Computed values

GaSrGe<sub>2</sub> (No. 164) by r2SCAN meta-GGA -> plasma frequency 1.98 eV, rms Fermi velocity 5.33 ×10⁵ m/s, resistivity times mean free path 73.3 ×10⁻¹⁶ Ω m², lowest plasma frequency 1.42 eV, highest plasma frequency 2.20 eV, resistivity times mean free path along best axis 59.6 ×10⁻¹⁶ Ω m²
MgCa<sub>2</sub>GeN (No. 123) by r2SCAN meta-GGA -> absorption of a small sphere in water (400 to 700 nm) 13 μm²/μm³, absorption of a small sphere in water (700 to 1350 nm) 12 μm²/μm³
dirubidium selenate (No. 62) by r2SCAN meta-GGA -> gap slope with pressure 105 meV/GPa, computed gap slope with log volume -2.83 eV, computed least direct gap slope with log volume -2.83 eV, hydrostatic bulk modulus 27.0 GPa
NiUSb<sub>2</sub> (No. 129) by r2SCAN meta-GGA -> sizes of spin moments (with spin-orbit coupling, U) 2.23 μB
Ga<sub>3</sub>PdCa (No. 63) by r2SCAN meta-GGA -> mean Bader basin volume (Ca) 14.2 Å³, mean Bader basin volume (Pd) 23.2 Å³, mean Bader basin volume (Ga) 19.2 Å³
ordered Mg<sub>0.5</sub>Hg<sub>0.5</sub>O (No. 166) by HSE06 hybrid DFT -> computed band gap 3.21 eV
Au<sub>6</sub>AgPd (No. 123) by r2SCAN meta-GGA -> states at Fermi level with spin-orbit coupling 0.29 per eV per atom
Cu<sub>3</sub>HfSi<sub>2</sub> (No. 12) by r2SCAN meta-GGA -> elastic constant (C44) 70.8 GPa, elastic constant (C55) 79.7 GPa, elastic constant (C66) 88.0 GPa, elastic constant (C15) -29.8 GPa, elastic constant (C25) 8.9 GPa, elastic constant (C35) 14.8 GPa
SnAu<sub>2</sub>AgTe<sub>4</sub> (No. 121) by r2SCAN+rVV10 -> electrons per atom (filled shells, Sn 5p) 2.2, electrons per atom (filled shells, Te 5s) 1.8, band centre from the Fermi level (filled shells, Te 5s) -11.60 eV, electrons per atom (filled shells, Te 5p) 4.4, band centre from the Fermi level (filled shells, Te 5p) -3.06 eV
Fe<sub>5</sub>CaO<sub>7</sub> (No. 11) by r2SCAN+U -> formation energy -1.83 eV per atom
CrZrSi<sub>2</sub> (No. 55) by r2SCAN meta-GGA -> elastic constant (C44) 119 GPa, elastic constant (C55) 120 GPa, elastic constant (C66) 103 GPa
Tb₃CuGeSe₇ (No. 173) by HSE06 hybrid DFT (remark: 4f levels left out) -> computed band gap 2.07 eV
Al<sub>11</sub>Ca (No. 141) by r2SCAN meta-GGA -> colour CIELAB (L*) 94, colour CIELAB (a*) 1, colour CIELAB (b*) 0.00, colour CIELAB (C*) 1
Nb<sub>5</sub>B<sub>6</sub> (No. 65) by r2SCAN meta-GGA -> colour CIELAB (L*) 77, colour CIELAB (a*) 1, colour CIELAB (b*) 4, colour CIELAB (C*) 4
Al<sub>41</sub>V<sub>4</sub> (No. 216) by r2SCAN meta-GGA -> reflectance (450 nm) 73 %, reflectance (550 nm) 69 %, reflectance (633 nm) 70 %, reflectance (650 nm) 70 %
CuSc2InS4 (Cmcm) by r2SCAN meta-GGA -> gap slope with pressure -82.4 meV/GPa, computed gap slope with log volume 5.11 eV, computed least direct gap slope with log volume 4.02 eV, hydrostatic bulk modulus 62.0 GPa
SnIn<sub>2</sub>Au<sub>3</sub> (No. 11) by r2SCAN meta-GGA -> states at the Fermi level per eV per atom of its element (Au 5d) 0.075, states at the Fermi level per eV per atom of its element (In 5s) 0.13, states at the Fermi level per eV per atom of its element (In 5p) 0.36, states at the Fermi level per eV per atom of its element (Sn 5s) 0.081, states at the Fermi level per eV per atom of its element (Sn 5p) 0.50
GaTi<sub>4</sub>C<sub>2</sub>Se (No. 187) by r2SCAN meta-GGA -> interband ε2 (3 eV) 12, interband ε2 (5 eV) 13
TiCr<sub>2</sub>Te<sub>6</sub> (No. 12) by r2SCAN+rVV10 -> magnetic moment 0.59 μB per atom
ZnNi<sub>2</sub>Zr (No. 194) by r2SCAN meta-GGA -> bulk modulus 158 GPa
AlHoGe (No. 63) by r2SCAN meta-GGA -> colour CIELAB (L*) 77, colour CIELAB (a*) 3, colour CIELAB (b*) -1, colour CIELAB (C*) 3
Rb2ZnPt2O6 (C2/m) by r2SCAN meta-GGA -> mean Bader basin volume (Rb) 22.6 Å³, mean Bader basin volume (Zn) 9.4 Å³, mean Bader basin volume (Pt) 13.4 Å³, mean Bader basin volume (O) 12.8 Å³
Cs<sub>3</sub>GeS<sub>3</sub> (No. 12) by r2SCAN+rVV10 -> nearest neighbours (Ge–S) 2.24 Å, nearest neighbours (Cs–S) 3.44 Å
magnesium metaniobate (No. 12) by r2SCAN meta-GGA -> quadrupole coupling size (Nb) 55.9 MHz, highest NQR line (Nb) 9.05 MHz
NiFe<sub>5</sub> (No. 123) by r2SCAN+SOC -> spin magnetisation 2.41 T
Rh3PdSn4 (Pm) by r2SCAN meta-GGA -> shear modulus 41.2 GPa, Young's modulus 111 GPa, Poisson ratio 0.35, density 9.79 g/cm³, hydrostatic bulk modulus 115 GPa, universal anisotropy index 3.4
AuLaS<sub>2</sub> (No. 7) by r2SCAN+rVV10 shifted to the HSE06 gap -> refractive index at 589 nm (nearly perpendicular to the bc plane) 2.49, refractive index at 589 nm (along b) 2.52, refractive index at 589 nm (at 9° from c) 2.74
La₂Mg₄CuAu (No. 38) by r2SCAN meta-GGA -> permittivity at 633 nm (ε1) -12, permittivity at 633 nm (ε2) 23
WPtCu (P4/nmm) by r2SCAN meta-GGA -> shear modulus 96.5 GPa, Young's modulus 256 GPa, Poisson ratio 0.32, density 17.3 g/cm³, hydrostatic bulk modulus 239 GPa, universal anisotropy index 0.71
Ru<sub>3</sub>VTa<sub>4</sub> (No. 47) by r2SCAN meta-GGA -> computed band gap with spin-orbit coupling 0.00 eV
SrCaNi(PO4)2 (P-1) by r2SCAN+U -> hole mass (at 2° from [110]) 4.8 m_e, hole mass (at 3° from the normal to the ab plane) 30 m_e
GaZn<sub>2</sub>SiAs<sub>4</sub> (No. 121) by r2SCAN meta-GGA -> volume 21.9 Å³ per atom